Within B3LYP-D4/C-PCM, the third transition state in the aqueous cleavage of the Si-O bond of Si(CH3)2(OH)-OSiH3 (a cluster model of a low-k organosilicate) by HF with HCl (3 further explicit waters, etchant at 1 mol/L, its parts already together, associative path; at this point: Si-O breaks and H transfer) is found to have a Si-O bond distance (bond to the leaving group) of 2.284 Å and a magnitude of the imaginary frequency ν‡ of 92 cm⁻¹. the second transition state in the aqueous cleavage of the Si-O bond of Si(NH2)3-OSiH3 (a cluster model of silicon oxynitride) by HF with HCl (3 further explicit waters, etchant at 1 mol/L, its parts already together, associative path; at this point: Si-O forms) was studied in B3LYP-D4/C-PCM, where its Si-O bond distance (bond to the leaving group) equals 1.676 Å, its magnitude of the imaginary frequency ν‡ equals 80 cm⁻¹, its incipient Si–O bond length equals 2.638 Å and its bond angle between the attacking and departing groups equals 78 deg. Within B3LYP-D4/C-PCM, the first transition state in the aqueous cleavage of the Si-O bond of Si(CH3)2(OH)-OSi(OH)3 (a cluster model of a low-k organosilicate) by HF2⁻ (3 further explicit waters, etchant at 1 mol/L, associative path; at this point: Si-F forms) is found to have a Si-O bond distance (bond to the leaving group) of 1.648 Å, a magnitude of the imaginary frequency ν‡ of 136 cm⁻¹, an incipient Si–F bond length of 2.266 Å and a bond angle between the attacking and departing groups of 82 deg. the first transition state in the aqueous cleavage of the Si-O bond of Si-OH at a corner of the cube Si8O12, whose other corners bear H (a cluster model of SiO2) by F⁻ (3 further explicit waters, etchant at 1 mol/L, associative path; at this point: Si-F forms) was studied in B3LYP-D4/C-PCM, where its Si-O bond distance (bond to the leaving group) equals 1.640 Å, its magnitude of the imaginary frequency ν‡ equals 178 cm⁻¹, its incipient Si–F bond length equals 2.241 Å and its bond angle between the attacking and departing groups equals 77 deg. Within B3LYP-D4/C-PCM, the 1st TS for Si-O cleavage with OH⁻(aq) as the etching species and the Si(OSiH3)(OH)2-OSiH3 cluster standing in for SiO2 (no further explicit waters, etchant at 1 mol/L, associative path; at this point: Si-O forms and H transfer) is found to have a Si-O bond distance (bond to the leaving group) of 1.666 Å, a magnitude of the imaginary frequency ν‡ of 212 cm⁻¹, an incipient Si–O bond length of 2.389 Å and a bond angle between the attacking and departing groups of 172 deg. the intermediate formed during F⁻-induced Si–O scission of the SiO2 model cluster Si(OSiH3)(OH)2-OSiH3 in water (no further explicit waters, etchant at 1 mol/L, associative path; at this point: adduct) was studied in B3LYP-D4/C-PCM, where its Si-O bond distance (bond to the leaving group) equals 1.684 Å, its internuclear separation R(Si–F) of the new bond equals 1.733 Å and its angle θ between the newly formed bond and the bond to the leaving group (LG) equals 90 deg.